First-principles data

We ran r2SCAN meta-GGA on DyNi4Au (F-43m, no. 216) and found that its Vzz at the Dy nucleus is 0.00 ×10²¹ V/m², its Vzz at the Ni nucleus is 0.24 ×10²¹ V/m², its ηQ(Ni) is 0.00, its absolute value of eQV_zz/h at the nickel nucleus is 0.942 MHz, its highest nuclear quadrupole resonance frequency of nickel is 0.471 MHz and its Vzz at the Au nucleus is 0.00 ×10²¹ V/m².
When MnRhTiO6 (P-31c, no. 163) is calculated with r2SCAN+U, the Vzz at the Ti nucleus is -0.61 ×10²¹ V/m², the ηQ(Ti) is 0.00, the absolute value of eQV_zz/h at the titanium nucleus is 3.65 MHz, the highest nuclear quadrupole resonance frequency of titanium is 0.782 MHz, the Vzz at the O nucleus is 8.99 ×10²¹ V/m² and the ηQ(O) is 0.68.
We ran r2SCAN meta-GGA on ZrTiZnIn (P4mm, no. 99) and found that its Vzz at the In nucleus is -12.8 ×10²¹ V/m², its ηQ(In) is 0.00, its absolute value of eQV_zz/h at the indium nucleus is 239 MHz and its highest nuclear quadrupole resonance frequency of indium is 39.9 MHz.
We ran r2SCAN meta-GGA on Sr2AgSi3 (Fddd, no. 70) and found that its Vzz at the Ag nucleus is 16.1 ×10²¹ V/m² and its ηQ(Ag) is 0.03.
We ran r2SCAN meta-GGA on LiTi3N4 (Cmmm) and found that its Vzz at the Li nucleus is -0.03 ×10²¹ V/m².
When Ca8CuZn2 (Cm, no. 8) is calculated with r2SCAN meta-GGA, the Vzz at the Cu nucleus is -1.92 ×10²¹ V/m², the ηQ(Cu) is 0.65, the absolute value of eQV_zz/h at the copper nucleus is 10.2 MHz, the highest nuclear quadrupole resonance frequency of copper is 5.45 MHz, the Vzz at the Zn nucleus is -1.76 ×10²¹ V/m² and the ηQ(Zn) is 0.43.
When Y7Ga2Te2 (Imm2, no. 44) is calculated with r2SCAN meta-GGA, the Vzz at the Ga nucleus is -6.25 ×10²¹ V/m², the ηQ(Ga) is 0.24, the absolute value of eQV_zz/h at the gallium nucleus is 25.9 MHz and the highest nuclear quadrupole resonance frequency of gallium is 13.0 MHz.
When SrCa2FeH8 (P-3m1, no. 164) is calculated with r2SCAN meta-GGA, the Vzz at the Sr nucleus is -1.76 ×10²¹ V/m², the ηQ(Sr) is 0.00, the absolute value of eQV_zz/h at the strontium nucleus is 13.0 MHz, the highest nuclear quadrupole resonance frequency of strontium is 2.16 MHz, the Vzz at the Ca nucleus is -0.12 ×10²¹ V/m² and the ηQ(Ca) is 0.00.
When Gd(CN2)Cl (P2_1/m, no. 11) is calculated with r2SCAN meta-GGA, the Vzz at the Cl nucleus is 3.82 ×10²¹ V/m², the ηQ(Cl) is 0.18, the absolute value of eQV_zz/h at the chlorine nucleus is 7.55 MHz and the highest nuclear quadrupole resonance frequency of chlorine is 3.79 MHz.
When Cs4PbCl6 (R-3c, no. 167) is calculated with r2SCAN+rVV10, the Vzz at the Pb nucleus is -1.05 ×10²¹ V/m², the ηQ(Pb) is 0.00, the Vzz at the Cl nucleus is 4.50 ×10²¹ V/m², the ηQ(Cl) is 0.23, the absolute value of eQV_zz/h at the chlorine nucleus is 8.88 MHz and the highest nuclear quadrupole resonance frequency of chlorine is 4.48 MHz.
When ZrNb3Co8 (P3m1, no. 156) is calculated with r2SCAN meta-GGA, the Vzz at the Zr nucleus is 0.35 ×10²¹ V/m², the ηQ(Zr) is 0.00, the absolute value of eQV_zz/h at the zirconium nucleus is 1.51 MHz and the highest nuclear quadrupole resonance frequency of zirconium is 0.453 MHz.
We ran r2SCAN meta-GGA on ZnAl6 (Cmcm, no. 63) and found that its Vzz at the Zn nucleus is 2.80 ×10²¹ V/m², its ηQ(Zn) is 0.93, its absolute value of eQV_zz/h at the zinc nucleus is 8.25 MHz and its highest nuclear quadrupole resonance frequency of zinc is 2.21 MHz.
When Sc6P5Cl (C2/m) is calculated with r2SCAN meta-GGA, the Vzz at the Cl nucleus is -0.35 ×10²¹ V/m², the ηQ(Cl) is 0.60, the absolute value of eQV_zz/h at the chlorine nucleus is 0.692 MHz and the highest nuclear quadrupole resonance frequency of chlorine is 0.366 MHz.
When ZrPdSi3 (P2/m, no. 10) is calculated with r2SCAN meta-GGA, the Vzz at the Zr nucleus is -2.11 ×10²¹ V/m², the ηQ(Zr) is 0.73, the absolute value of eQV_zz/h at the zirconium nucleus is 8.98 MHz, the highest nuclear quadrupole resonance frequency of zirconium is 2.49 MHz, the Vzz at the Pd nucleus is 3.30 ×10²¹ V/m² and the ηQ(Pd) is 0.88.
We ran r2SCAN+rVV10 on CsTlGeOS2 (C2/m, no. 12) and found that its Vzz at the Ge nucleus is 9.64 ×10²¹ V/m², its ηQ(Ge) is 0.33, its absolute value of eQV_zz/h at the germanium nucleus is 45.7 MHz, its highest nuclear quadrupole resonance frequency of germanium is 7.55 MHz, its Vzz at the O nucleus is 8.99 ×10²¹ V/m² and its ηQ(O) is 0.98.
When K3Tl3MnBr8 (R-3m, no. 166) is calculated with r2SCAN+U+rVV10, the Vzz at the Mn nucleus is -0.009 ×10²¹ V/m², the ηQ(Mn) is 0.00, the absolute value of eQV_zz/h at the manganese nucleus is 0.068 MHz and the highest nuclear quadrupole resonance frequency of manganese is 0.021 MHz.
We ran r2SCAN meta-GGA on V3Mn (Pm-3n) and found that its Vzz at the V nucleus is 4.81 ×10²¹ V/m², its ηQ(V) is 0.00, its absolute value of eQV_zz/h at the vanadium nucleus is 6.05 MHz, its highest nuclear quadrupole resonance frequency of vanadium is 1.30 MHz and its Vzz at the Mn nucleus is 0.00 ×10²¹ V/m².
When Ag6ZnGa8 (R-3) is calculated with r2SCAN meta-GGA, the Vzz at the Ag nucleus is 3.22 ×10²¹ V/m², the ηQ(Ag) is 0.72, the Vzz at the Zn nucleus is 7.71 ×10²¹ V/m², the ηQ(Zn) is 0.00, the absolute value of eQV_zz/h at the zinc nucleus is 22.7 MHz and the highest nuclear quadrupole resonance frequency of zinc is 6.82 MHz.
When MgPd14Sn (P4/mmm, no. 123) is calculated with r2SCAN meta-GGA, the Vzz at the Mg nucleus is -0.27 ×10²¹ V/m², the ηQ(Mg) is 0.00, the absolute value of eQV_zz/h at the magnesium nucleus is 1.31 MHz, the highest nuclear quadrupole resonance frequency of magnesium is 0.394 MHz, the Vzz at the Sn nucleus is -1.77 ×10²¹ V/m² and the ηQ(Sn) is 0.00.
We ran r2SCAN meta-GGA on Cu2NiSnS4 (C2) and found that its Vzz at the Cu nucleus is -1.50 ×10²¹ V/m², its ηQ(Cu) is 0.51, its absolute value of eQV_zz/h at the copper nucleus is 7.96 MHz, its highest nuclear quadrupole resonance frequency of copper is 4.15 MHz, its Vzz at the Ni nucleus is 6.41 ×10²¹ V/m² and its ηQ(Ni) is 0.44.
When TlAgFeCl5 (C2/c, no. 15) is calculated with r2SCAN+U+rVV10, the Vzz at the Tl nucleus is -9.79 ×10²¹ V/m², the ηQ(Tl) is 0.71, the Vzz at the Ag nucleus is -13.9 ×10²¹ V/m², the ηQ(Ag) is 0.06, the Vzz at the Fe nucleus is -1.29 ×10²¹ V/m² and the ηQ(Fe) is 0.19.
When PdSn6Bi2 (P-62m, no. 189) is calculated with r2SCAN+rVV10, the Vzz at the Pd nucleus is -0.83 ×10²¹ V/m², the ηQ(Pd) is 0.00, the absolute value of eQV_zz/h at the palladium nucleus is 13.2 MHz, the highest nuclear quadrupole resonance frequency of palladium is 3.97 MHz, the Vzz at the Bi nucleus is -27.3 ×10²¹ V/m² and the ηQ(Bi) is 0.00.
When La3Ni4In4 (Immm, no. 71) is calculated with r2SCAN meta-GGA, the Vzz at the In nucleus is -8.42 ×10²¹ V/m², the ηQ(In) is 0.36, the absolute value of eQV_zz/h at the indium nucleus is 157 MHz and the highest nuclear quadrupole resonance frequency of indium is 25.9 MHz.
When Bi2SeCl2 (C2/m, no. 12) is calculated with r2SCAN+rVV10, the Vzz at the Se nucleus is 7.33 ×10²¹ V/m² and the ηQ(Se) is 0.54.